Relaxed structures from a DFT study of N on Ge's site next to Sn on Ge's site in Ge (Fd-3m)

They can include metastable forms and reference structures, such as a clean host or a free molecule. Learned potentials proposed many of the starting structures, and made any amorphous part.

A periodic cell (Ge214NSn, charge -1), relaxed in HSE06:
216
Lattice="-16.9712 0.0001 0 -0.0001 16.9732 0 0 0 -16.9735" pbc="T T T"
Sn -2.367 8.949 -16.557
Ge -16.276 0.724 -16.268
Ge -10.6 0.714 -16.268
Ge -4.951 0.72 -16.267
Ge -13.431 3.53 -16.271
Ge -7.745 3.569 -16.257
Ge -16.252 6.338 -16.278
Ge -10.594 6.364 -16.267
Ge -4.729 6.585 -16.31
Ge -13.437 9.191 -16.275
Ge -16.273 12.014 -16.294
Ge -10.59 12.011 -16.268
Ge -4.977 12.035 -16.278
Ge -13.434 14.854 -16.272
Ge -7.785 14.856 -16.271
Ge -2.125 14.851 -16.275
Ge -2.171 3.587 -16.232
Ge -7.728 9.145 -16.232
Ge -12.03 2.109 -14.853
Ge -0.725 2.147 -14.865
Ge -14.843 4.933 -14.859
Ge -0.759 7.666 -14.88
Ge -12.019 7.777 -14.86
Ge -14.871 10.596 -14.871
Ge -9.167 10.59 -14.865
Ge -3.649 10.556 -14.88
Ge -12.023 13.425 -14.863
Ge -6.382 13.444 -14.86
Ge -0.72 13.416 -14.871
Ge -14.862 16.264 -14.863
Ge -9.206 16.258 -14.853
Ge -3.539 16.269 -14.86
Ge -6.376 2.115 -14.839
Ge -9.2 4.938 -14.839
Ge -3.644 4.955 -14.829
Ge -6.359 7.671 -14.83
Ge -16.327 9.173 -13.496
Ge -13.447 12.008 -13.452
Ge -2.143 11.959 -13.496
Ge -16.279 14.84 -13.452
Ge -13.446 0.697 -13.438
Ge -7.788 0.692 -13.436
Ge -2.128 0.717 -13.446
Ge -16.27 3.535 -13.437
Ge -10.622 3.527 -13.436
Ge -4.969 3.505 -13.403
Ge -7.809 6.346 -13.403
Ge -2.156 6.293 -13.419
Ge -13.442 6.364 -13.449
Ge -10.598 9.188 -13.446
Ge -5.022 9.159 -13.419
Ge -7.78 12.017 -13.437
Ge -10.617 14.841 -13.438
Ge -4.951 14.846 -13.449
Ge -14.88 7.778 -12.057
Ge -3.537 13.407 -12.057
Ge -14.856 2.119 -12.025
Ge -9.198 2.116 -12.02
Ge -3.544 2.104 -12.005
Ge -12.034 4.949 -12.023
Ge -6.382 4.933 -12.003
Ge -0.71 4.934 -12.004
Ge -9.21 7.771 -12.005
Ge -3.54 7.775 -12.035
Ge -12.02 10.602 -12.038
Ge -6.381 10.605 -12.004
Ge -0.722 10.593 -12.043
Ge -14.851 13.436 -12.039
Ge -9.196 13.431 -12.025
Ge -12.025 16.262 -12.024
Ge -6.366 16.254 -12.023
Ge -0.713 16.268 -12.038
Ge -16.271 0.703 -10.612
Ge -10.611 0.704 -10.605
Ge -4.954 0.69 -10.599
Ge -13.443 3.534 -10.606
Ge -7.79 3.525 -10.588
Ge -2.125 3.521 -10.597
Ge -16.264 6.362 -10.611
Ge -10.624 6.361 -10.599
Ge -4.954 6.361 -10.613
Ge -13.442 9.186 -10.633
Ge -7.793 9.191 -10.597
Ge -2.129 9.186 -10.615
Ge -16.269 12.018 -10.633
Ge -10.611 12.016 -10.612
Ge -4.953 12.023 -10.611
Ge -13.44 14.847 -10.613
Ge -7.781 14.844 -10.606
Ge -2.129 14.845 -10.633
Ge -12.023 2.124 -9.19
Ge -6.367 2.107 -9.185
Ge -0.708 2.117 -9.187
Ge -9.207 4.948 -9.185
Ge -14.849 4.955 -9.188
Ge -3.538 4.95 -9.195
Ge -12.025 7.781 -9.189
Ge -6.365 7.777 -9.195
Ge -0.705 7.781 -9.2
Ge -14.842 10.611 -9.217
Ge -9.197 10.608 -9.187
Ge -3.534 10.61 -9.2
Ge -12.019 13.437 -9.198
Ge -6.36 13.438 -9.188
Ge -0.704 13.445 -9.217
Ge -14.85 16.268 -9.198
Ge -9.191 16.264 -9.19
Ge -3.534 16.262 -9.189
Ge -13.437 0.71 -7.778
Ge -7.78 0.701 -7.764
Ge -2.127 0.723 -7.765
Ge -16.268 3.538 -7.775
Ge -10.614 3.535 -7.764
Ge -4.951 3.532 -7.782
Ge -13.428 6.365 -7.773
Ge -7.782 6.364 -7.782
Ge -2.12 6.368 -7.784
Ge -16.249 9.199 -7.801
Ge -10.592 9.189 -7.765
Ge -4.947 9.195 -7.784
Ge -13.43 12.022 -7.786
Ge -7.777 12.019 -7.775
Ge -2.116 12.038 -7.801
Ge -10.605 14.85 -7.778
Ge -16.265 14.858 -7.786
Ge -4.95 14.859 -7.773
Ge -14.845 2.132 -6.361
Ge -9.191 2.123 -6.352
Ge -6.372 4.943 -6.38
Ge -0.707 4.96 -6.362
Ge -14.836 7.792 -6.376
Ge -3.525 7.79 -6.37
Ge -12.004 10.613 -6.368
Ge -6.355 10.608 -6.362
Ge -0.684 10.632 -6.404
Ge -14.841 13.446 -6.374
Ge -9.183 13.442 -6.361
Ge -3.523 13.451 -6.376
Ge -12.017 16.271 -6.365
Ge -0.703 16.283 -6.368
Ge -3.533 2.155 -6.335
Ge -12.015 4.959 -6.344
Ge -9.159 7.782 -6.335
Ge -6.356 16.272 -6.344
Ge -16.246 6.374 -4.97
Ge -4.957 6.358 -4.982
Ge -13.413 9.198 -4.96
Ge -2.088 9.227 -4.994
Ge -16.253 12.034 -4.962
Ge -4.941 12.041 -4.97
Ge -2.118 14.874 -4.96
Ge -16.266 0.728 -4.944
Ge -10.606 0.708 -4.94
Ge -4.948 0.73 -4.93
Ge -13.439 3.543 -4.933
Ge -7.774 3.541 -4.941
Ge -2.13 3.596 -4.902
Ge -10.584 6.367 -4.93
Ge -7.719 9.186 -4.902
Ge -10.587 12.021 -4.944
Ge -7.772 14.848 -4.933
Ge -13.429 14.858 -4.95
Ge -0.671 7.819 -3.587
Ge -14.818 10.623 -3.559
Ge -3.497 10.644 -3.587
Ge -0.692 13.469 -3.559
Ge -12.014 2.132 -3.525
Ge -0.718 2.144 -3.526
Ge -6.351 2.155 -3.508
Ge -14.865 4.963 -3.527
Ge -9.16 4.964 -3.508
Ge -3.562 5.034 -3.481
Ge -12.012 7.782 -3.53
Ge -6.281 7.753 -3.481
Ge -9.17 10.598 -3.526
Ge -12.004 13.444 -3.537
Ge -6.352 13.422 -3.527
Ge -14.843 16.283 -3.537
Ge -9.182 16.273 -3.525
Ge -3.534 16.275 -3.53
Ge -16.239 9.224 -2.16
Ge -2.092 12.048 -2.16
Ge -13.45 0.736 -2.115
Ge -7.771 0.723 -2.113
Ge -2.129 0.724 -2.112
Ge -10.591 3.544 -2.113
Ge -16.355 3.626 -2.104
Ge -4.969 3.594 -2.071
Ge -7.721 6.346 -2.071
Ge -13.437 6.371 -2.119
Ge -2.253 6.668 -2.131
Ge -4.647 9.063 -2.131
Ge -10.59 9.187 -2.112
Ge -7.689 11.932 -2.104
Ge -13.42 12.031 -2.126
Ge -10.579 14.838 -2.115
Ge -16.256 14.867 -2.126
Ge -4.944 14.85 -2.119
N -3.12 8.196 -1.419
Ge -0.702 10.614 -0.762
Ge -9.171 2.143 -0.689
Ge -14.897 2.171 -0.715
Ge -3.537 2.15 -0.7
Ge -12.017 4.955 -0.706
Ge -0.854 5.089 -0.704
Ge -14.861 7.789 -0.718
Ge -9.164 7.778 -0.7
Ge -6.226 10.462 -0.704
Ge -12.013 10.606 -0.71
Ge -14.847 13.44 -0.716
Ge -9.144 13.39 -0.715
Ge -3.526 13.426 -0.718
Ge -12.015 16.272 -0.71
Ge -6.36 16.27 -0.706
Ge -0.709 16.274 -0.71
Ge -6.265 5.05 -0.575

A periodic cell (Ge214NSn, net moment 1 μB), relaxed in HSE06:
216
Lattice="-16.9712 0.0001 0 -0.0001 16.9732 0 0 0 -16.9735" pbc="T T T"
Sn -4.76 6.555 -16.456
Ge -2.285 9.03 -16.475
Ge -16.255 0.698 -16.269
Ge -10.605 0.709 -16.27
Ge -4.948 0.706 -16.268
Ge -13.438 3.537 -16.268
Ge -2.093 3.515 -16.263
Ge -7.758 3.557 -16.269
Ge -16.264 6.362 -16.263
Ge -10.608 6.367 -16.268
Ge -13.438 9.193 -16.269
Ge -7.8 9.222 -16.263
Ge -16.304 11.983 -16.269
Ge -10.616 12.032 -16.269
Ge -4.953 12.022 -16.263
Ge -13.45 14.838 -16.271
Ge -7.777 14.849 -16.268
Ge -2.123 14.849 -16.269
Ge -12.021 2.122 -14.855
Ge -6.358 2.127 -14.858
Ge -0.688 2.104 -14.851
Ge -14.848 4.949 -14.85
Ge -9.187 4.956 -14.858
Ge -12.023 7.78 -14.853
Ge -0.778 7.768 -14.927
Ge -3.547 10.537 -14.927
Ge -14.86 10.602 -14.857
Ge -9.21 10.628 -14.851
Ge -12.029 13.44 -14.853
Ge -6.366 13.438 -14.85
Ge -0.714 13.427 -14.857
Ge -14.847 16.258 -14.853
Ge -9.193 16.266 -14.855
Ge -3.535 16.265 -14.853
Ge -3.457 4.942 -14.843
Ge -6.373 7.858 -14.843
Ge -4.947 3.557 -13.458
Ge -7.758 6.368 -13.458
Ge -16.313 9.188 -13.486
Ge -2.127 11.974 -13.486
Ge -13.435 0.705 -13.439
Ge -7.775 0.71 -13.44
Ge -2.121 0.707 -13.439
Ge -16.26 3.534 -13.435
Ge -10.604 3.539 -13.44
Ge -13.438 6.366 -13.439
Ge -2.093 6.362 -13.416
Ge -10.607 9.195 -13.439
Ge -4.953 9.222 -13.416
Ge -13.442 12.018 -13.44
Ge -7.781 12.027 -13.435
Ge -16.269 14.845 -13.441
Ge -4.949 14.849 -13.439
Ge -10.609 14.852 -13.439
Ge -14.848 2.12 -12.021
Ge -9.191 2.123 -12.024
Ge -3.535 2.131 -12.033
Ge -0.688 4.949 -12.005
Ge -12.021 4.954 -12.023
Ge -6.358 4.956 -12.028
Ge -14.877 7.781 -12.049
Ge -9.183 7.78 -12.033
Ge -3.537 7.778 -12.028
Ge -12.025 10.606 -12.024
Ge -6.365 10.628 -12.005
Ge -0.714 10.602 -12.034
Ge -14.853 13.434 -12.024
Ge -9.195 13.439 -12.021
Ge -3.534 13.41 -12.049
Ge -12.021 16.266 -12.023
Ge -6.361 16.266 -12.023
Ge -0.71 16.263 -12.024
Ge -16.266 0.706 -10.608
Ge -10.607 0.708 -10.609
Ge -4.946 0.709 -10.61
Ge -13.435 3.537 -10.606
Ge -7.775 3.539 -10.611
Ge -2.121 3.538 -10.608
Ge -16.255 6.367 -10.599
Ge -10.605 6.369 -10.61
Ge -4.948 6.367 -10.608
Ge -13.448 9.19 -10.621
Ge -7.777 9.195 -10.608
Ge -2.124 9.191 -10.611
Ge -16.269 12.018 -10.614
Ge -10.608 12.02 -10.608
Ge -4.948 12.032 -10.599
Ge -2.125 14.839 -10.621
Ge -13.437 14.85 -10.609
Ge -7.777 14.852 -10.606
Ge -12.021 2.122 -9.194
Ge -6.361 2.122 -9.194
Ge -0.709 2.123 -9.191
Ge -14.847 4.952 -9.186
Ge -9.193 4.954 -9.194
Ge -3.535 4.952 -9.193
Ge -12.027 7.781 -9.188
Ge -6.363 7.78 -9.193
Ge -0.708 7.78 -9.193
Ge -14.851 10.606 -9.197
Ge -9.192 10.606 -9.191
Ge -3.535 10.607 -9.193
Ge -12.021 13.436 -9.194
Ge -6.363 13.44 -9.186
Ge -0.71 13.436 -9.197
Ge -14.851 16.266 -9.194
Ge -9.193 16.266 -9.194
Ge -3.534 16.26 -9.188
Ge -13.437 0.708 -7.778
Ge -7.777 0.705 -7.78
Ge -2.125 0.72 -7.767
Ge -16.268 3.539 -7.773
Ge -10.609 3.537 -7.78
Ge -4.948 3.537 -7.777
Ge -13.449 6.37 -7.765
Ge -7.777 6.366 -7.777
Ge -2.122 6.367 -7.777
Ge -16.265 9.194 -7.779
Ge -10.595 9.19 -7.767
Ge -4.948 9.193 -7.777
Ge -13.434 12.02 -7.781
Ge -7.775 12.018 -7.773
Ge -2.122 12.022 -7.779
Ge -4.945 14.838 -7.766
Ge -16.266 14.853 -7.781
Ge -10.606 14.85 -7.778
Ge -14.853 2.123 -6.362
Ge -9.195 2.12 -6.367
Ge -6.366 4.949 -6.366
Ge -12.029 4.952 -6.368
Ge -0.713 4.956 -6.355
Ge -3.535 7.78 -6.359
Ge -12.018 10.606 -6.363
Ge -6.359 10.602 -6.355
Ge -0.703 10.613 -6.37
Ge -14.848 13.439 -6.367
Ge -9.192 13.434 -6.362
Ge -12.021 16.266 -6.364
Ge -6.363 16.258 -6.368
Ge -0.71 16.269 -6.363
Ge -3.534 2.148 -6.338
Ge -14.874 7.78 -6.34
Ge -9.166 7.781 -6.338
Ge -3.535 13.413 -6.34
Ge -4.948 0.698 -4.96
Ge -7.781 3.534 -4.955
Ge -10.616 6.367 -4.96
Ge -4.953 6.362 -4.95
Ge -2.114 9.201 -4.955
Ge -16.262 12.025 -4.953
Ge -16.269 0.713 -4.945
Ge -10.608 0.706 -4.948
Ge -13.442 3.539 -4.946
Ge -2.127 3.585 -4.902
Ge -16.304 6.368 -4.911
Ge -13.436 9.194 -4.95
Ge -7.73 9.188 -4.901
Ge -10.602 12.018 -4.945
Ge -4.947 11.983 -4.911
Ge -7.775 14.845 -4.946
Ge -13.434 14.853 -4.948
Ge -2.122 14.851 -4.95
Ge -6.365 2.104 -3.556
Ge -9.21 4.949 -3.556
Ge -12.024 2.123 -3.534
Ge -0.714 2.133 -3.529
Ge -14.86 4.956 -3.53
Ge -3.547 5.026 -3.465
Ge -12.022 7.78 -3.535
Ge -6.289 7.768 -3.465
Ge -0.758 7.797 -3.485
Ge -14.845 10.613 -3.541
Ge -9.181 10.602 -3.529
Ge -3.518 10.557 -3.485
Ge -12.018 13.436 -3.533
Ge -6.359 13.427 -3.53
Ge -0.703 13.442 -3.541
Ge -14.851 16.269 -3.533
Ge -9.192 16.263 -3.534
Ge -3.535 16.265 -3.535
Ge -4.953 3.515 -2.15
Ge -13.448 0.72 -2.118
Ge -7.777 0.707 -2.122
Ge -2.124 0.71 -2.119
Ge -10.607 3.538 -2.122
Ge -16.313 3.585 -2.116
Ge -13.438 6.367 -2.121
Ge -7.8 6.362 -2.15
Ge -16.259 9.201 -2.129
Ge -10.604 9.191 -2.119
Ge -13.436 12.022 -2.121
Ge -7.73 11.974 -2.116
Ge -2.114 12.027 -2.129
Ge -10.595 14.839 -2.118
Ge -4.948 14.849 -2.121
Ge -16.265 14.851 -2.121
Ge -2.285 6.574 -1.958
Ge -4.741 9.03 -1.958
Ge -6.373 4.942 -0.786
N -3.448 7.868 -0.796
Ge -14.877 2.148 -0.709
Ge -9.183 2.132 -0.708
Ge -3.537 2.127 -0.706
Ge -12.023 4.952 -0.708
Ge -0.778 5.026 -0.696
Ge -14.855 7.78 -0.708
Ge -9.187 7.778 -0.706
Ge -6.289 10.537 -0.696
Ge -12.022 10.607 -0.708
Ge -0.758 10.557 -0.725
Ge -14.874 13.413 -0.708
Ge -9.166 13.41 -0.709
Ge -3.535 13.431 -0.708
Ge -12.027 16.26 -0.709
Ge -6.363 16.265 -0.708
Ge -0.708 16.265 -0.708

A periodic cell (Ge214NSn, charge +1), relaxed in HSE06:
216
Lattice="-16.9712 0.0001 0 -0.0001 16.9732 0 0 0 -16.9735" pbc="T T T"
Ge -16.429 0.487 -16.431
Ge -1.9 15.017 -16.431
Ge -10.607 0.705 -16.267
Ge -13.49 3.481 -16.267
Ge -7.78 3.535 -16.266
Ge -10.622 6.349 -16.269
Ge -16.266 6.364 -16.268
Ge -4.949 6.367 -16.266
Ge -13.435 9.192 -16.266
Ge -7.762 9.209 -16.269
Ge -2.119 9.194 -16.267
Ge -16.253 12.004 -16.255
Ge -10.605 12.022 -16.266
Ge -4.895 12.078 -16.267
Ge -13.417 14.841 -16.255
Ge -7.777 14.854 -16.268
Ge -4.982 0.713 -16.236
Ge -2.126 3.569 -16.236
Ge -0.738 2.044 -14.924
Ge -12.03 2.115 -14.859
Ge -14.857 4.941 -14.86
Ge -9.196 4.95 -14.854
Ge -12.021 7.775 -14.854
Ge -6.363 7.783 -14.854
Ge -0.706 7.78 -14.852
Ge -9.188 10.609 -14.854
Ge -3.529 10.617 -14.859
Ge -6.354 13.445 -14.86
Ge -0.668 13.485 -14.899
Ge -14.897 16.227 -14.899
Ge -9.193 16.265 -14.852
Ge -3.457 16.297 -14.924
Ge -6.386 2.127 -14.828
Ge -3.541 4.973 -14.828
Ge -14.839 10.597 -14.842
Ge -12.01 13.427 -14.842
Ge -13.478 0.708 -13.48
Ge -16.265 3.481 -13.492
Ge -2.122 12.065 -13.48
Ge -4.895 14.852 -13.492
Ge -7.789 0.705 -13.427
Ge -2.126 0.712 -13.424
Ge -10.613 3.534 -13.441
Ge -4.954 3.54 -13.431
Ge -13.439 6.359 -13.441
Ge -7.78 6.367 -13.439
Ge -2.119 6.375 -13.427
Ge -16.264 9.192 -13.437
Ge -10.604 9.192 -13.439
Ge -4.947 9.201 -13.441
Ge -13.43 12.018 -13.432
Ge -7.772 12.027 -13.441
Ge -16.253 14.841 -13.419
Ge -10.605 14.852 -13.437
Ge -0.708 4.919 -12.055
Ge -0.703 10.636 -12.05
Ge -12.049 16.263 -12.05
Ge -6.332 16.267 -12.055
Ge -14.857 2.115 -12.031
Ge -9.201 2.12 -12.02
Ge -3.542 2.128 -12.016
Ge -12.023 4.95 -12.025
Ge -6.367 4.954 -12.02
Ge -14.852 7.775 -12.023
Ge -9.192 7.779 -12.023
Ge -3.534 7.788 -12.02
Ge -12.017 10.605 -12.019
Ge -6.363 10.61 -12.025
Ge -14.839 13.427 -12.011
Ge -9.188 13.439 -12.023
Ge -3.529 13.444 -12.031
Ge -0.705 16.265 -12.023
Ge -16.264 0.705 -10.609
Ge -10.623 0.703 -10.624
Ge -4.949 0.706 -10.609
Ge -13.439 3.534 -10.615
Ge -7.781 3.536 -10.607
Ge -2.119 3.536 -10.609
Ge -16.267 6.349 -10.624
Ge -10.607 6.365 -10.609
Ge -4.949 6.368 -10.608
Ge -13.437 9.192 -10.606
Ge -7.778 9.195 -10.609
Ge -2.117 9.21 -10.624
Ge -16.264 12.022 -10.606
Ge -10.604 12.024 -10.606
Ge -4.947 12.026 -10.615
Ge -13.435 14.852 -10.606
Ge -7.763 14.854 -10.624
Ge -2.119 14.852 -10.609
Ge -12.018 2.12 -9.202
Ge -6.365 2.119 -9.194
Ge -0.706 2.121 -9.195
Ge -14.851 4.95 -9.197
Ge -9.193 4.951 -9.194
Ge -3.533 4.952 -9.194
Ge -12.021 7.779 -9.194
Ge -6.365 7.78 -9.194
Ge -0.705 7.785 -9.2
Ge -14.852 10.609 -9.19
Ge -9.192 10.608 -9.194
Ge -3.534 10.605 -9.202
Ge -12.021 13.439 -9.19
Ge -6.363 13.439 -9.197
Ge -0.706 13.438 -9.194
Ge -14.85 16.265 -9.194
Ge -9.198 16.264 -9.2
Ge -3.535 16.265 -9.195
Ge -13.425 0.705 -7.79
Ge -7.775 0.704 -7.777
Ge -2.12 0.706 -7.782
Ge -16.263 3.535 -7.781
Ge -10.606 3.536 -7.783
Ge -4.948 3.535 -7.778
Ge -13.437 6.367 -7.781
Ge -7.779 6.365 -7.78
Ge -2.118 6.362 -7.777
Ge -16.267 9.209 -7.764
Ge -10.608 9.195 -7.779
Ge -4.949 9.193 -7.783
Ge -13.439 12.027 -7.773
Ge -7.78 12.025 -7.781
Ge -2.119 12.013 -7.79
Ge -16.266 14.854 -7.779
Ge -10.622 14.855 -7.764
Ge -4.949 14.851 -7.781
Ge -14.825 2.127 -6.387
Ge -9.192 2.119 -6.366
Ge -3.53 2.116 -6.363
Ge -0.704 4.939 -6.353
Ge -12.018 4.954 -6.368
Ge -6.364 4.95 -6.365
Ge -14.851 7.783 -6.364
Ge -9.193 7.78 -6.366
Ge -3.533 7.78 -6.366
Ge -12.023 10.61 -6.364
Ge -6.367 10.605 -6.368
Ge -14.857 13.445 -6.355
Ge -9.196 13.439 -6.364
Ge -3.541 13.413 -6.387
Ge -6.352 16.263 -6.353
Ge -0.709 16.268 -6.365
Ge -0.708 10.64 -6.333
Ge -12.053 16.267 -6.333
Ge -16.233 0.713 -4.983
Ge -10.607 0.706 -4.95
Ge -13.429 3.54 -4.955
Ge -10.606 6.368 -4.95
Ge -7.781 9.193 -4.95
Ge -2.119 9.194 -4.95
Ge -4.954 12.017 -4.955
Ge -2.126 14.821 -4.983
Ge -4.928 0.711 -4.929
Ge -7.776 3.535 -4.949
Ge -2.124 3.515 -4.929
Ge -16.263 6.367 -4.95
Ge -4.948 6.363 -4.949
Ge -13.439 9.201 -4.948
Ge -10.613 12.027 -4.948
Ge -16.265 12.078 -4.896
Ge -13.491 14.853 -4.896
Ge -7.78 14.851 -4.95
Ge -0.609 2.136 -3.551
Ge -3.55 16.169 -3.551
Ge -12.014 2.128 -3.542
Ge -6.362 2.116 -3.531
Ge -3.53 4.949 -3.531
Ge -14.825 4.973 -3.542
Ge -9.192 4.952 -3.534
Ge -12.018 7.788 -3.534
Ge -6.365 7.78 -3.534
Ge -0.706 7.781 -3.535
Ge -14.857 10.617 -3.529
Ge -9.201 10.605 -3.534
Ge -3.542 10.601 -3.542
Ge -12.03 13.444 -3.529
Ge -6.386 13.413 -3.542
Ge -0.738 13.509 -3.458
Ge -14.922 16.297 -3.458
Ge -9.194 16.265 -3.535
Ge -13.422 0.713 -2.127
Ge -7.781 0.706 -2.12
Ge -10.607 3.536 -2.12
Ge -4.928 3.515 -2.125
Ge -16.233 3.569 -2.127
Ge -13.425 6.376 -2.119
Ge -7.775 6.362 -2.118
Ge -2.12 6.368 -2.12
Ge -16.264 9.194 -2.119
Ge -10.623 9.21 -2.117
Ge -4.949 9.194 -2.12
Ge -7.789 12.013 -2.119
Ge -2.126 12.01 -2.127
Ge -13.478 12.065 -2.122
Ge -4.982 14.821 -2.127
Ge -10.607 14.852 -2.119
Sn -1.945 0.531 -1.945
Ge -16.429 15.017 -1.901
Ge -14.922 2.044 -0.738
Ge -9.194 2.121 -0.706
Ge -12.053 4.919 -0.708
Ge -6.352 4.939 -0.705
Ge -0.709 4.95 -0.709
Ge -14.85 7.78 -0.706
Ge -9.198 7.785 -0.705
Ge -3.535 7.781 -0.706
Ge -12.049 10.636 -0.704
Ge -6.332 10.64 -0.708
Ge -0.705 10.609 -0.706
Ge -9.193 13.438 -0.706
Ge -14.897 13.485 -0.668
Ge -3.457 13.509 -0.738
Ge -12.022 16.265 -0.706
Ge -6.364 16.268 -0.709
Ge -3.55 2.136 -0.61
N -0.626 16.185 -0.626
